Simulation summary

h-BN, nearest-neighbor C(B)–Mg(B) pair, at the measured lattice, charge +1, spin 1/2, about C1 symmetry, nucleus: N with 3 B at 1.45 to 1.46 Å, 2.41 Å from the atom with the most spin by r²SCAN on HSE06 geometries => net spin within the atom's Voronoi cell 0.040 electrons
aqueous-phase Zr–O bond scission by HF + H₃O⁺ in the ZrO₂ model cluster ZrF₃-OZr(OH)₃, 1 M pre-complexed etchant, +3 explicit H2O, new metal-ligand bond forms first by PBE0-D3(BJ)/SMD//B3LYP-D4 (remark: this method missed its lab check; the change with temperature is unreliable; the metal has fewer neighbors than in many solids, so may react far more easily than its film; the metal may hold too few waters; ωB97M-V's barriers on metals are below measured ones; forms with a further bridge, which can be much lower, were left out) => log10(k_Eyring/s⁻¹) per bond at 80 °C with 1 mol/L pre-associated etchant 6.4
the reaction SiH3Cl* → SiH2Cl* + H* on Ni/Si-terminated NiSi(111) precovered with 7.8 Ni per nm², 1.16 nm² cell by RPBE//rev-vdW-DF2 (remark: an adsorbed state may be short-lived; the saddle is mainly another motion than the bond's breaking) => reverse activation barrier from the separately adsorbed products 0.96 eV
α-quartz GeO₂ in P3₁21, #152, nearest-neighbor F(O)–F(O) pair, charge -1, spin 1/2, about C1 symmetry, nucleus: Ge with 2 O at 1.82 Å, 1 F at 1.83 Å and 1 Ge at 2.67 Å, with the most spin by HSE (remark: this charge is never the stable one; the isotropic part lacks core polarization) => ⁷³Ge hyperfine principal value A1 (ordered by increasing magnitude) -665 MHz, ⁷³Ge hyperfine principal value A2 (ordered by magnitude) -667 MHz, ⁷³Ge principal hyperfine coupling constant (largest in magnitude) -695 MHz
reaction Mo(CH2CHCH2)Cp(CO)2(g) + 23/3 O3(g) → Mo(s) + 10 CO2(g) + 5 H2O(g) by rev-vdW-DF2 (remark: this method missed its lab check, putting depositions too far uphill) => reaction energy (electronic) -58.51 eV, reaction Gibbs energy at 200 °C with all gaseous species at partial pressures of 1 bar -62.18 eV, reaction Gibbs energy at 300 °C with all gaseous species at partial pressures of 1 bar -63.03 eV, reaction Gibbs energy at 400 °C with all gaseous species at partial pressures of 1 bar -63.85 eV
ordered Hf₀.₅Zr₀.₅O₂ in Pc, #7, nearest-neighbor Al(Zr)–N(O) pair, polar orthorhombic phase, Hf and Zr in alternate (001) planes, charge +1, at a 3-fold site of O, C1 symmetry, local vibrational mode: the only one, mainly a stretch of O-N by r²SCAN => mode kinetic energy fraction on the defect N 0.49, normalized kinetic energy distribution (KED) weight in the mode for a neighboring O atom 1.43 Å away from the defect's N 0.49
GaNi in Pm3̄m, #221, cleavage on the (111) plane, 4.07 Å × 7.05 Å simulation cell, separated along a stepped cut by r²SCAN+rVV10 on r²SCAN geometries (remark: not checked against measurements) => relaxed W_sep (two-surface total, lowest-energy r2SCAN geometry found) 3.51 J/m2
amorphous-phase Al₂SiO₅, reaction Al-O + H2 → Al-H + H-O of one molecule with one Al-O bond, for cleavage of one 1.92 Å bond selected for a low transition-state energy, where the attacked Al has 5 O neighbors and the departing O has 3 Al neighbors, with angles of 124° and 127° to the bond at that O by r²SCAN+rVV10 (remark: this method missed its lab check on reaction energies; a learned potential made the glass; the search is unsure in glasses with a metal) => free energy change of the reaction at 25 °C with every gaseous species at 1 bar 1.07 eV, free energy change of the reaction at 400 °C with every gaseous species at 1 bar 1.58 eV, free energy change of the reaction at 900 °C with every gaseous species at 1 bar 2.27 eV
bare monoclinic-phase HfO₂ (1̄11) substrate, O atom (bonded to H and C, and to Hf of the surface; donating an H bond to O) of intact adsorbed EtCOOH, surface coverage 0.76 nm⁻² by r²SCAN on r²SCAN+rVV10 geometries (remark: at best metastable, as a reacted form is lower; a bond of the surface opens) => net Bader charge of the oxygen atom in the ground state -1.22 e, QTAIM charge of O in the presence of the core hole, including the hole's charge -0.77 e, Bader electrons gained by the adsorbate upon core-hole creation (overestimates the charge transfer) 0.29
TiN in Fm-3m, Nb on Ti's site by r²SCAN (remark: not checked against measurements) => Nb impurity formation energy, referenced to bulk Nb and bulk Ti 1.69 eV
amorphous InGaZnO_x (In/Ga/Zn molar ratio 3/1/2), In atom (bonded to 6 O; 3.78 Å from the defect) at an O vacancy holding one H (charge +1; as H on metal; the missing O was bonded to 1 In and 2 Zn; nearest metals Zn at 1.9 Å, Zn at 2.0 Å, In at 2.1 Å, In at 3.3 Å and Ga at 3.4 Å) by HSE06 on r²SCAN geometries (remark: such values missed their lab check, which had only other elements; a learned potential made the glass) => C_Q (e²qQ/h) of ¹¹⁵In -269 MHz
gas-phase adduct of SiF₄ with HN(CH₃)₂ preceding protonolysis to SiF₃N(CH₃)₂ and HF, 2S+1 = 1 by ωB97X-D3(BJ) => entropy with respect to the infinitely separated reactants (298 K, 1 bar) -161.7 J/(mol K), Hirshfeld partial charge summed over the first reactant's atoms -0.31 e